{"formula": "polar orthorhombic (Pca21) ZrO2 with Y on 12.5% of the cation sites and compensating vacancies on 3.12% of the O sites", "case": "(001) film at -2% biaxial strain, one quasi-random Zr28Y4O62 cell", "xc": "r²SCAN+rVV10", "remark": "not checked against measurements; a more distorted form of the stress-free polar phase is lower", "average ion-clamped dielectric constant ε_∞": 4.86}
{"formula": "Nb", "sg": "Im-3m", "case": "decohesion between adjacent (211) planes, stepped cut, 2.86 × 9.34 Å cell", "xc": "PBEsol on rescaled r²SCAN geometries", "remark": "not checked against measurements; may be of another magnetic state", "ideal work of separation to form two relaxed surfaces in the most favorable configuration found with r2SCAN [J m⁻²]": 5.13}
{"formula": "Si(111), with one H on each top Si atom, after 5.2 exchanges per nm² of H for Br", "case": "one impact of a neutral 25 eV Ar atom, incident along the normal, on a line that passes 0.73 Å from Br 2.2 Å above the top and 0.72 Å from Si at the top, slab at 0 K, depths below the host's highest atom, negative above it", "xc": "r²SCAN molecular dynamics", "remark": "one trajectory, not a mean", "projectile kinetic energy E_k at time 1.2 fs [eV]": 25.02, "projectile kinetic energy E_k at time 7.1 fs [eV]": 24.98, "projectile kinetic energy E_k at time 13 fs [eV]": 24.35, "projectile kinetic energy E_k at time 19 fs [eV]": 20.29, "projectile kinetic energy E_k at time 26.9 fs [eV]": 6.32, "projectile kinetic energy E_k at time 28.5 fs [eV]": 5.18}
{"formula": "diamond-cubic Ge", "sg": "Fd-3m", "case": "Al on Ge's site next to P on Ge's site, in its lowest form at each charge", "xc": "DD-r²SCAN", "relaxation volume of the defect with charge 0 [Å³]": -2.7, "biaxial strain coefficient of the formation energy, (001) plane, tensile strain positive, charge state q = 0 [meV/%]": 16, "strain derivative of the defect formation energy for uniaxial stress along [110] (tensile strain positive), charge state 0, minimum over defect orientations [meV/%]": 6, "dE_f/dε for uniaxial stress ∥ [110] (ε > 0 in tension, q = 0, max. over orientations) [meV/%]": 9}
{"formula": "Pb adatom on bare RuAl(110)", "xc": "transition-state theory on RPBE with rev-vdW-DF2's prefactor", "remark": "the same calculation in r2SCAN+rVV10 missed its lab check on barriers; the prefactor is assumed, and may be tenfold off", "adatom hop rate per path along the easy diffusion direction at 25 °C [s⁻¹]": 180000, "adatom hop rate per path along the easy diffusion direction at 100 °C [s⁻¹]": 5.3e+06, "adatom hop rate per path along the easy diffusion direction at 250 °C [s⁻¹]": 2.4e+08, "adatom hop rate per path along the easy diffusion direction at 400 °C [s⁻¹]": 2e+09}
{"formula": "the reaction Ru(C2H5)Cp(CO)2* → Ru(C2H5)(CO)2* + (Cp)* on Ru(0001) precovered with 1.3 (Cp) per nm²", "case": "1.59 nm² cell", "xc": "harmonic transition-state theory on optB88-vdW//rev-vdW-DF2", "remark": "the same calculation in rev-vdW-DF2 missed its lab check on clean surfaces' barriers; no saddle, and the path may rise further; may be too fast, as any rise to the separated fragments isn't counted", "decadic logarithm of the forward rate coefficient in s⁻¹ at 200 °C": 11.0, "decadic logarithm of the forward rate coefficient in s⁻¹ at 300 °C": 11.3, "decadic logarithm of the forward rate coefficient in s⁻¹ at 400 °C": 11.5, "log10 γ (reaction probability per gas-phase collision with the surface, no blocking by the layer, 300 °C)": 0.0}
{"formula": "Ge–S oxidation by H2O2(aq) in GeS2 modeled as the GeH2(OH)-SGeH3 cluster", "case": "stepwise oxidation mechanism, 3 additional explicit waters, etchant concentration 1 mol/L", "xc": "PBE0-D3(BJ)/SMD//B3LYP-D4", "remark": "this method missed its lab check; the change with temperature is unreliable; B3LYP-D4 and ωB97M-V disagree, so the saddle may be misplaced", "log10 of the Eyring rate constant per bond (s⁻¹) at 80 °C and 1 M etchant": -7.8}
{"formula": "low quartz (SiO2)", "case": "C-for-Si substitution next to Na at an interstitial site (C_{Si}–Na_{i}), lowest-energy structure taken separately for each charge", "xc": "HSE06", "remark": "the pair may not be bound; the supercell may bias an open shell's anisotropy; not checked against measurements", "lowest principal value of the elastic dipole tensor for q = +2, E_F = E_VBM (positive = expansive) [eV]": -7.3, "intermediate principal value of the elastic dipole tensor (positive = expansive) for charge state +2, Fermi level at the VBM [eV]": -3.8, "maximum principal elastic dipole, charge +2, E_F − E_VBM = 0 (positive for expansion) [eV]": 8.4}